Computed values

CaMg4Rh (Pmma), neutral Mg-on-Ca antisite, 24-atom cell, from the pure elements by PET-OMAD-S (machine-learned potential) → energy of formation 0.66 eV
YAsSe (Pnma), (010) surface, 7.7 Å film by PBEsol → ionization energy 4.94 eV
PdAl<sub>3</sub> (Pnma, No. 62), Sn substituting for Al (9-fold site), 1-in-24 replacement by r²SCAN+SOC (remark: doubtful: it includes the strain energy of another functional's geometry) → energy of substitution 0.68 eV
LaCoC (P42/mmc), Zr substituting for La, 1 in 8 by r²SCAN → average DOS within approximately ±0.4 eV of the Fermi level 0.620 states/eV per atom
Ti<sub>3</sub>C<sub>2</sub>N (C2/m, No. 12) by TM → average DOS within approximately ±0.4 eV of the Fermi level 0.260 states/eV per atom
Al<sub>4</sub>Hf<sub>2</sub>ZrC<sub>6</sub> (R3m, No. 160), N substituting for C (site 2 of 6), 1-in-24 replacement by r²SCAN → average DOS within approximately ±0.4 eV of the Fermi level 0.093 states/eV per atom
CuAsO<sub>4</sub> (I4<sub>1</sub>md, No. 109) by SevenNet-l3i5+D3(BJ) (machine-learned potential) → average volume per atom 9.7 A^3/atom
Sc8Fe2InGa5 (I4/mmm) by PET-OMat-S (machine-learned potential) → average volume per atom 18.5 A^3/atom